DFT results

TiGaSn (Cmmm, #65)
functional: DFT-r2SCAN
volume: 18.6 Å³ per atom

NaIn₄GeSb₃ (P4̄3m, #215)
functional: r2SCAN+rVV10
net moment: 0.00 μB per atom

InTiO (P6̄m2, #187)
functional: DFT-r2SCAN
volume: 17.2 Å³ per atom

Sc2Zr3S5 (P-6m2)
functional: r2SCAN+rVV10
volume: 17.7 Å³ per atom

ScFeGa₃ (Pm3̄m, #221)
functional: DFT-r2SCAN
remark: not an altermagnet
spin polarisation of a current along its best direction: 0.00 %
largest altermagnetic splitting: 0.00 eV
mean altermagnetic splitting: 0.000 eV

CoInTeO₅ (P2₁/m, #11)
functional: r2SCAN+U+rVV10
volume: 13.6 Å³ per atom

Ca₂WAl (Cmcm, #63)
functional: DFT-r2SCAN
energy of formation: -0.07 eV per atom

KInSe₂ (R3̄m, #166)
functional: DFT-r2SCAN
net moment: 0.00 μB per atom

MnFeN₂ (I4̄2d, #122)
functional: DFT-r2SCAN
largest atomic moment: 3.21 μB
magnetisation: 0.27 T
size of the spin polarisation at Fermi level: 100 %
lead of parallel spins over the best other order: -434.8 meV per magnetic atom

CuWO3F2 (P21/m)
functional: r2SCAN+U+rVV10
net moment: 0.00 μB per atom

K₄Si₂(OH)F₁₁ (P2₁2₁2₁, #19)
functional: DFT-r2SCAN
energy of formation: -3.18 eV per atom

LiMn₂In (Fm3̄m, #225)
functional: DFT-r2SCAN
volume: 16.9 Å³ per atom

V3Mn2Si3 (P63/mcm)
functional: DFT-r2SCAN
density: 5.76 g/cm³
energy above competing phases: 45 meV/atom
cohesive energy: 4.79 eV/atom
states at Fermi level: 0.63 per eV per atom

Ti₂TaMn₃Ge₃ (Amm2, #38)
functional: DFT-r2SCAN
energy of formation: -0.51 eV per atom

ScMnInBi₃ (P3̄m1, #164)
functional: r2SCAN+rVV10
density: 8.20 g/cm³
energy above competing phases: 133 meV/atom
cohesive energy: 3.18 eV/atom
states at Fermi level: 0.33 per eV per atom

Zn₂ScAlS₅ (011̄5) (R3m, #160)
functional: r2SCAN+rVV10
surface energy: 0.59 J/m²

Au2Sc2SnS4 (Cm)
functional: r2SCAN+rVV10
volume: 20.6 Å³ per atom

CuAl₂PN₄ (I4̄2m, #121)
functional: DFT-r2SCAN
density: 4.26 g/cm³
energy above competing phases: -46 meV/atom
cohesive energy: 5.21 eV/atom

HfSi2N4 (C2/c)
functional: DFT-r2SCAN
volume: 11.3 Å³ per atom

ZrNb2O6 (P21/c)
functional: a learned potential, quasi-harmonic to first order, on a structure that the potential relaxed and DFT didn't
mean linear thermal expansion at 300 K by a learned potential: 1.4 10⁻⁶/K
mean linear thermal expansion from 300 to 1000 K by a learned potential: 2.4 10⁻⁶/K
mean Grüneisen parameter at 300 K by a learned potential: 0.37
thermal pressure coefficient at 300 K by a learned potential: 0.98 MPa/K

Sc₂TiSi (P4/nmm, #129)
functional: DFT-r2SCAN
density: 3.40 g/cm³
energy above competing phases: 50 meV/atom
cohesive energy: 4.86 eV/atom
states at Fermi level: 0.74 per eV per atom

CrTc₂O₂F₇ (101) (C2/c, #15)
functional: r2SCAN+U
work function: 6.43 eV

NaSrP (P6̄2m, #189)
functional: DFT-r2SCAN
bulk modulus: 41 GPa

YMoSe₃ (P1̄, #2)
functional: r2SCAN+rVV10
volume: 22.4 Å³ per atom

Al₂SiO₅ (C2/c, #15)
functional: SCAN
density: 4.01 g/cm³
experiment: Al2SiO5 (andalusite, Pnnm): density = 3.18 g/cm³

LiAgF₆ (R3̄, #148), spin polarisation off
functional: DFT-r2SCAN
density: 3.99 g/cm³
cohesive energy: 2.63 eV/atom

YMnO₂(BO₃) (P3, #143)
functional: r2SCAN+U
net moment: 0.00 μB per atom

ScMoN2 (Fd-3m), no spin
functional: DFT-r2SCAN
density: 6.71 g/cm³
cohesive energy: 6.10 eV/atom
states at Fermi level: 0.378 per eV per atom

HgInSbTe (Cmmm, #65), start: HSE06
functional: G₀W₀@HSE06 with spin-orbit coupling
margin of the class by G0W0: 0.15 eV
inversion energy by G0W0 (negative if inverted): -0.15 eV
lasting inversion energy by G0W0: -0.15 eV

CaPt₃O₆ (Cmmm, #65)
functional: AFQMC on cohesion (against r2SCAN)
correction by AFQMC to the cohesive energy: -0.05 eV per atom

Na₂ZnSn (P6₃/mmc, #194)
functional: r2SCAN+rVV10
volume: 24.5 Å³ per atom

Ag₅SbPON (P1̄, #2)
functional: r2SCAN+rVV10
density: 7.81 g/cm³
energy above competing phases: 77 meV/atom
cohesive energy: 3.68 eV/atom
states at Fermi level: 0.20 per eV per atom